Task: estimate the LAK on r2SCAN geometries result for CdTe (F-43m) with P replacing 1.56% of the Te atoms (2.3×10²⁰ cm⁻³) (periodic impurity array (q = 0), undoped r2SCAN+rVV10 latt. params., w/o SOC) (remark: not checked against measurements).
Answer: free-hole-to-acceptor ratio p/N_A 1

Q: What does HSE06 on r2SCAN geometries give for AlSb (F-43m) with Si on 6.25% of the Sb sites (1.1×10²¹ cm⁻³) (periodic array of neutral dopants, at the undoped r2SCAN+rVV10 lattice, no spin-orbit coupling) (remark: not checked against measurements)?
A: The free-hole-to-acceptor ratio p/N_A is 1 and the theoretical intrinsic band gap of the host material is 1.738 eV.

Q: What does TASK on r2SCAN geometries give for Si-doped AlAs (F-43m, 6.25% of As sites substituted, 1.4×10²¹ cm⁻³) (neutral dopants arranged periodically, fixed undoped r2SCAN cell, without spin-orbit interaction) (remark: not checked against measurements)?
A: The free-hole-to-acceptor ratio p/N_A is 1.

Q: What does HSE06 on r2SCAN geometries give for the P-4m2 phase of InAlP2 with zinc substituted for 6.25% of its indium atoms (6.8×10²⁰ dopants per cm³) (chemically ordered alloy, periodic neutral impurities, r2SCAN lattice of the undoped host, spin-orbit coupling neglected) (remark: not checked against measurements)?
A: The free-hole-to-acceptor ratio p/N_A is 1 and the theoretical intrinsic band gap of the host material is 2.266 eV.

Task: estimate the DFT (r2SCAN) result for AlSb (F-43m) with Be on 1.56% of the Al sites (2.7×10²⁰ cm⁻³) (periodic array of neutral dopants, at the undoped r2SCAN+rVV10 lattice, no spin-orbit coupling) (remark: not checked against measurements).
Answer: free-hole-to-acceptor ratio p/N_A 1

Q: What does LAK on r2SCAN geometries give for GaAlAs2 (P-4m2) with C on 6.25% of the As sites (1.4×10²¹ cm⁻³) (ordered alloy, periodic array of neutral dopants, at the undoped r2SCAN lattice, no spin-orbit coupling) (remark: not checked against measurements)?
A: The free-hole-to-acceptor ratio p/N_A is 1.